Simulation summary

| Crystal | Symmetry | Case | Functional | Result |
|---|---|---|---|---|
| orthorhombic CuBSeS | I212121 | - | hybrid DFT (HSE06) | net moment 0.0 μB/atom |
| orthorhombic Ti3ZnN | Cmcm | (010) facet, slab: large | RPBE | adsorption energy of CO by RPBE -3.009 eV |
| hexagonal Ta2V3Si | P63/mmc | (10-12) facet | DFT (r2SCAN) | surface energy 2.9 J/m2 |
| monoclinic Mg2HgS3 | Cc | - | r2SCAN+rVV10 | net moment 0.0 μB/atom |
| orthorhombic Cu3PtO6 | Cmmm | - | DFT (r2SCAN) | density 7.79 g/cm³; energy above competing phases 142 meV/atom; cohesive energy 3.95 eV/atom; states at Fermi level 0.28 per eV per atom |
| MnFe4Ga | P-1 | - | DFT (r2SCAN) | bulk modulus 135 GPa |
| monoclinic Zn3TeSe2 | Cc | neutral Zn monovacancy | r2SCAN+rVV10 | change of the net moment by a vacancy 0.81 μB |
| orthorhombic LiBa3Mg | Cmcm | - | DFT (PBEsol) | density 3.36 g/cm³; energy above competing phases 32 meV/atom; states at Fermi level 1.54 per eV per atom |